Computed values

According to r2SCAN, Al3IrNi2Hf3 (space group P-62m) has a net magnetic moment μ of 0.00 μB per atom. According to r2SCAN, Tl3Zr2C (space group P6_3/mmc) has a net magnetic moment μ of 0.00 μB per atom. At the PBE level, AlCu2ScLi2 (space group P3m1) shows a net magnetic moment μ of 0.00 μB per atom. At the r2SCAN level, HgFeS4C4N4 (space group I-4) shows a net magnetic moment μ of 0.00 μB per atom. At the r2SCAN level, Hf4La2O11 (space group Cm) shows a net magnetic moment μ of 0.00 μB per atom. At the r2SCAN level, LaRu3Si2 (space group Imma) shows a net magnetic moment μ of 0.01 μB per atom. According to PBE, UNI (space group P4/nmm) has a net magnetic moment μ of 0.67 μB per atom. According to r2SCAN+rVV10, MnCuP2Se6 (space group C2) has a net magnetic moment μ of 0.40 μB per atom.